Computed values

compound; symmetry; system; method; remark; result
Ru_3 cluster on H-terminated 4H-SiC(0001) (one H per top-layer Si atom); -; best structure found, including reacted configurations; r2SCAN+rVV10; "this method missed its lab check; it reacts with the surface, and a lower structure may well be missing"; "per-atom dissociation energy of the supported cluster into isolated adatoms 1.22 eV; ΔE per atom relative to bulk metal 2.38 eV; binding energy per atom relative to free atoms (positive = bound) 4.29 eV"
Al2O3/As-terminated GaAs(001); -; model's 8 Al atoms bonded to three O and one As in the amorphous Al2O3 in a stack; PBEsol on HSE06 geometries; "atoms' shifts narrowly missed their lab check; one small model of the interface; the frozen core made Al's shifts 12% off in test molecules"; "average initial-state aluminum 2p core-level binding energy shift with respect to the mean line position within the amorphous Al2O3 0.12 eV; minimum Al 2p binding energy shift without final-state screening, measured from the average line inside the amorphous Al2O3 -0.37 eV; maximum initial-state Al 2p XPS chemical shift, measured from the mean peak position inside the amorphous Al2O3 0.53 eV"
Tc–Bi pair (neutral atoms, isolated); -; lowest-energy electronic solution found, vs. two non-interacting atoms; scalar-relativistic Hartree-Fock; not checked against measurements; "energy relative to the separated atoms at R = 0.9 Å 487.6 eV; energy relative to the separated atoms at R = 1 Å 314.2 eV; energy relative to the separated atoms at R = 1.1 Å 208.1 eV"
Al3Ta; #139; aluminum antisite on the tantalum site, tetragonal D0_22-ordered, space group I4/mmm (No. 139); PBEsol + dilute-defect thermodynamics with r2SCAN vibrations; not checked against measurements; "base-10 logarithm of the equilibrium number of defects per lattice site at 400 °C in the stoichiometric compound -14.7; lg cd at thermal equilibrium, 400 °C, +0.2 at.% Al off stoichiometry, cd per lattice site -6.0; lg cd at thermal equilibrium, 400 °C, +0.2 at.% Ta off stoichiometry, cd per lattice site -21.3"
Pd–Re pair (neutral atoms, isolated); -; lowest-energy electronic solution found, head-on encounter, energy as ECM; scalar-relativistic CCSD(T); "not checked against measurements; lacks spin-orbit coupling, which matters here"; "minimum internuclear distance at a collision energy of 30 eV 1.433 angstrom; minimum internuclear distance at a collision energy of 100 eV 1.185 angstrom"
hydroxylated (101) face of α-cristobalite SiO2 with 4.9 OH nm⁻² present as single silanols; -; "band of the wag of CH2 bonded to C and N (mixed with the umbrella of CH3 bonded to C; 3 modes per cell) at the reacting site after the step O-H* + Hf(NEtMe)4 → O-Hf(NEtMe)3* + HNEtMe, cell area 1.6 nm²"; r2SCAN+rVV10; "such values missed their lab check in r2SCAN+rVV10; the product may have lower forms"; intensity-weighted band center in the harmonic approximation 1374 cm⁻¹
an isolated pair of neutral I and Ba atoms; -; lowest electronic state found, classical scattering by the repulsive part of the potential, by centre-of-mass energy; scalar-relativistic ωB97M-V; not checked against measurements; "MTCS at 100 eV 6.83 Å²; MTCS at 300 eV 4.10 Å²; MTCS at 1000 eV 2.20 Å²; MTCS at 3000 eV 1.15 Å²"
H interstitial near the Ge(001) interface with GeO2; -; 4.2 Å into Ge, measured from interface 1, 2 Ge bonds (q = +1), 1 Ge bonds (q = -1); HISS; "one site in one model; its rebonding leaves an atom further out short of a bond; the same calculation in HSE06 missed its lab check"; thermodynamic charge-state transition energy (+1/-1) from the top of the germanium valence band 0.57 eV
amorphous InGaO_x (In/Ga = 3/1); -; mean spectrum of 8 random O atoms, sample 3, generated by quenching, no defect introduced, smeared by 1 eV, energy axis anchored to the peak position measured for ZnO; LAK with a full core hole on r2SCAN geometries; "such values missed their lab check; a learned potential made the glass"; "oxygen K-edge XAS onset (0.25 Mb cross-section threshold) 531.72 eV; O K-edge XAS centroid (528–548 eV) 538.24 eV; position of the 1st of 2 absorption peaks at the O K edge 533.7 eV; O K-edge XAS peak position (peak 2 of 2) 538.3 eV"
clean W(110) surface; -; "reaction MoO2Cl2 → MoO2Cl* + Cl* at a full inhibitor layer of butylphosphonic acid (bound by BuPO3H2 → PC4H10O3* + ½ H2; 5.4 per nm²), less one molecule per cell,, in-plane cell area 1.48 nm², pressure of the gas 10 Pa"; transition-state theory on rev-vdW-DF2//r2SCAN+rVV10; "not checked against measurements; from a constrained structure, not a true saddle; the adsorbed precursor is ionized, so this holds only at about one per cell; the inhibitors move aside, over an unknown barrier; the reference layer relaxed to a lower form; the top may be a constrained point on the way into the layer; with estimated vibrations"; log10 of the surface reaction rate constant relative to the adsorbed state, k in s⁻¹, T = 400 °C 4.6
dissociation of adsorbed CH3NCH2 into adsorbed CH2NCH2 and H on the N/Ti-terminated TiN(100) surface; -; -; rev-vdW-DF2; this method missed its lab check; "activation energy (Ea) relative to the adsorbed reactant state 0.94 eV; ETS relative to the gas-phase reactant -0.10 eV"
clean Ge(001)-2×1; -; "reaction SiH2Cl2(g) → SiH2Cl* + Cl* (dissociative adsorption; the two halves go to facing atoms of two dimer rows) at whichever two nearby dimer atoms give the lowest path (bare Ge and bare Ge), 2.56 nm² cell"; r2SCAN+rVV10; not checked against measurements; "adsorption energy before reaction (negative if bound) -0.53 eV; product energy referenced to the separated reactants -1.17 eV"